{"formula": "one Au atom on free-standing pristine monolayer h-BN, at 2% biaxial tension", "xc": "rev-vdW-DF2 on r2SCAN+rVV10 geometries", "remark": "not checked against measurements", "permeation barrier across the sheet, referenced to the landing site [eV]": 7.95}
{"formula": "the gas-phase dissociation PH2F → PH2 + F", "xc": "PBE0-D3(BJ)//ωB97X-D3(BJ)", "remark": "not checked against measurements", "bond dissociation energy (BDE) at 0 K [eV]": 4.58}
{"formula": "neutral loss of NH2 on electron ionization of gaseous MoF(NH2) (products: MoF⁺ + NH2 + 2 e⁻)", "xc": "PBE0-D3(BJ)//ωB97X-D3(BJ)", "remark": "not checked against measurements", "minimum energy thermochemically required for the reaction at 0 K [eV]": 11.48}
{"formula": "HfO2 with the monoclinic P21/c structure and 6.25% cationic substitution by Ti", "case": "epitaxial constraint: polar phase (001), biaxial strain -1%, orientation of lowest energy for this phase, 1 SQS, Hf30Ti2O64", "xc": "r2SCAN+rVV10", "mean qB(Ti) [e]": 2.35, "mean qB(Hf) [e]": 2.72, "mean qB(O) [e]": -1.35}
{"formula": "alpha-alumina", "case": "S_O, spin state with total moment 0 μB for defect charge +4 and 1 μB for defect charge +3", "xc": "HISS", "remark": "it has rearranged away from the named sites; one charge is never the lowest (negative U); an unsure charge correction; this method missed its lab check", "ε(+4/+3) − Ev [eV]": 4.37, "Ec − ε(+4/+3) [eV]": 5.07}
{"formula": "O-deficient, Zn-doped monoclinic Hf0.5Zr0.5O2 (P21/c), 6.25% of cation sites holding Zn and 3.12% of O sites empty for charge neutrality", "case": "no applied stress, one SQS realization with cell contents Hf15Zr15Zn2O62", "xc": "r2SCAN+rVV10", "remark": "not checked against measurements", "shortest lattice parameter of the pseudocubic cell [angstrom]": 5.120, "intermediate edge length of the pseudocubic cell [angstrom]": 5.185, "longest pseudocubic lattice constant [angstrom]": 5.279}
{"formula": "a-SiO2 with a surface OH coverage of 4.1 per nm²", "case": "reaction O-[C3H9Si]* + Ru(EtCp)(dmpd) → O-Ru(EtCp)* + [C3H9Si]dmpd (Ru(EtCp)(dmpd) = (2,4-dimethylpentadienyl)(ethylcyclopentadienyl)ruthenium) at a full inhibitor layer of (dimethylamino)trimethylsilane (bound by SiMe3(NMe2) + H* → SiC3H9* + C2H7N; 2.8 per nm²), less one molecule per cell,, simulation cell cross-section 1.45 nm²", "xc": "ωB97M-V//r2SCAN+rVV10", "remark": "not checked against measurements; one patch of a glass that a learned potential made; the slab has a lower form", "reaction energy from the separated reactants to the adsorbed products [eV]": 1.71}
{"formula": "rhombohedral Rh3InPbS2", "sg": "R-3m", "case": "at the r2SCAN equilibrium geometry", "xc": "DFT-HSE06", "resistivity–mean free path product for transport along a, constant-λ approximation [×10⁻¹⁶ Ω m²]": 52.0, "(ρ₀λ)_c, constant mean free path [×10⁻¹⁶ Ω m²]": 156, "resistivity-mean free path product ρλ in the constant-λ approximation (from the orientationally averaged conductivity) [×10⁻¹⁶ Ω m²]": 66.9}
{"formula": "reaction [TaO(OH)3(H2O)2] + C3H7NO3 ⇌ [Ta(C3H6NO3)(OH)4] + 2 H2O in aqueous solution", "case": "ligand, in any protonation state: L-serinate", "xc": "DLPNO-CCSD(T)/CBS//B3LYP-D4 plus ωB97M-V/SMD solvation with no outer waters", "remark": "not checked against measurements, and ωB97M-V/SMD's mean absolute error on binding constants is 8.1 log units", "logarithmic equilibrium constant log K at 25 °C": 3.9}
{"formula": "aluminum (111) surface, bare before adsorption, with 10.9 × 10¹⁴ F atoms/cm² adsorbed", "case": "reaction 1/2 F2(g) → F(surface), 0.83 nm^2 surface supercell", "xc": "r2SCAN+rVV10", "remark": "this method missed its lab check; a rebuilt layer, which a real surface needn't reach", "ΔEr averaged over coverage from 0 to this value [eV]": -4.66, "mean ΔE_rxn from 7.3 nm⁻² up to this coverage [eV]": -4.81}
{"formula": "the gas-phase reaction TaCl2 → TaCl + Cl", "xc": "ωB97M-V//PBE0-D3(BJ)", "remark": "unsure, as CCSD(T) disagrees; a ground state's spin is unsure; spin-orbit coupling is treated only roughly; the program warned about an electronic state", "bond dissociation energy at 298 K (as an enthalpy) [kJ mol⁻¹]": 507.6, "reaction Gibbs free energy at 298 K and 1 bar [kJ mol⁻¹]": 473, "reaction Gibbs free energy at 500 K and 1 bar [kJ mol⁻¹]": 447, "reaction Gibbs free energy at 700 K and 1 bar [kJ mol⁻¹]": 422}
{"formula": "InGaZnO4 in a low-density amorphous state at 5.24 g/cm³", "case": "O atom (bonded to 2 In and 1 Ga; 2.09 Å from the defect) at interstitial H (charge -1; as a hydroxyl; nearest metals Zn at 2.7 Å, In at 2.7 Å, Ga at 3.0 Å, Ga at 3.1 Å and In at 3.2 Å)", "xc": "DFT-r2SCAN", "remark": "not checked against measurements; a learned potential made the glass; metals trap two of the electrons, and in HSE06 such forms are almost never as stable as charge +1; includes a lasting rearrangement of the glass; without the cell's charged background, about 0.2 eV higher per unit of positive charge; with the core hole its sign may differ", "initial-state contribution to the O 1s binding energy shift from the average over O atoms in the defect-free film [eV]": 0.20, "initial-state O 1s core-level shift (CLS) from the same atom's binding energy in the pristine structure [eV]": 0.37}